| crystal | space group | case | method | result | observed |
|---|---|---|---|---|---|
| Ge3Si7 | Cm | As substituting for Si (site 5 of 7), 1 in 21 | GFN1-xTB (tight binding) | theoretical maximum bandgap in the neighbourhood of the Fermi energy 0.432 eV; theoretical energy gap between occupied and unoccupied states 0.000 eV | Si0.70Ge0.30 (alloy, amorphous): optical gap 1.5 eV (film, hydrogenated (a-Si1-xGex:H)) |
| SnPt$_{2}$S$_{6}$ | - | isolated sheet | PBEsol | theoretical maximum bandgap in the neighbourhood of the Fermi energy 1.465 eV; theoretical energy gap between occupied and unoccupied states 1.465 eV | - |
| zinc-blende AlP | - | neutral aluminum vacancy defect, cell size N$_{atoms}$ = 32 | HSE06 | theoretical maximum bandgap in the neighbourhood of the Fermi energy 1.065 eV; theoretical energy gap between occupied and unoccupied states 0.750 eV; net magnetic moment of the simulation cell (spin only) 3 Bohr magnetons; largest local spin magnetic moment μ$_{spin}$ 0.285 Bohr magnetons | undoped AlP (F-43m): band gap 2.45 eV (300 K, indirect) |
| ordered Hf$_{0.25}$Zr$_{0.25}$Ti$_{0.5}$O$_{2}$ | Cm | substitutional palladium impurity at the titanium site (6-fold site), 16.7% Pd doping | PBEsol | theoretical maximum bandgap in the neighbourhood of the Fermi energy 1.646 eV; theoretical energy gap between occupied and unoccupied states 1.646 eV | - |